orthorhombic GaB$_3$Sb$_4$ (#38) was studied in r²SCAN, where its Hill-averaged shear modulus G$_H$ equals 63.50 GPa, its isotropic Young's modulus in the Voigt–Reuss–Hill (VRH) scheme equals 152.3 GPa, its Poisson's ratio from the Hill-averaged bulk and shear moduli equals 0.199, its Vickers hardness (empirical model) equals 9.588 GPa, its polycrystalline longitudinal sound velocity equals 5.352 km/s and its speed of sound (shear waves, polycrystal) equals 3.280 km/s. Within SevenNet-l3i5 (machine-learned potential), triclinic Ag$_2$InAlO$_4$ (#1) is found to have a Hill-averaged shear modulus G$_H$ of 38.94 GPa, an isotropic Young's modulus in the Voigt–Reuss–Hill (VRH) scheme of 105.9 GPa, a Γ-point frequency of the computational cell's topmost phonon branch of 628.6 1/cm and an energy relative to the C2/m ordering of -5.868 meV atom⁻¹.